Calculated properties

- monoclinic Sn2SiGeO8 (space group C2, monoclinic): DFT (PBEsol) average volume per atom 15.7 Å³/atom